First-principles data

tantalum niobium oxide Ta$_3$NbO$_{10}$ (space group No. 8), -1.5% (100) biaxial strain
functional: PET-OMat-S (machine-learned potential)
E(ε) − E(0): 6.291 meV per atom
average in-plane stress (tensile positive): -4.052 GPa

scandium indium yttrium nitride Sc$_2$In$_2$YN$_5$ (space group No. 44)
functional: SevenNet-0 (machine-learned potential)
softest optical mode frequency at q = 0 (negative if unstable): 101.5 1/cm

Hf2ZrWN4 (space group Cmmm)
functional: PET-OMat-S (machine-learned potential)
remark: without LO-TO splitting
maximum zone-center phonon frequency (no LO-TO splitting): 538 1/cm

Bi5SbSeTe8, sheet, -1% biaxial strain in its plane
functional: revPBE+D3(BJ)
electron affinity χ: 4.31 eV

intermetallic Co$_5$Pt$_3$Ni$_2$ (space group No. 123)
functional: GGA-PBEsol
enthalpy of formation: 0.00 eV atom⁻¹

Sc7AlN8 (space group C2/m), +1.5% uniaxial strain along [010]
functional: r2SCAN+rVV10
calculated band gap: 0.40 eV

intermetallic WMo (space group No. 65), [001] axis strained uniaxially by +1.6%
functional: AM05
softest optical mode frequency at q = 0 (negative if unstable): 143.6 1/cm

magnesium zinc oxide MgZnO$_2$ (space group No. 8)
functional: r²SCAN
enthalpy of formation: -2.30 eV atom⁻¹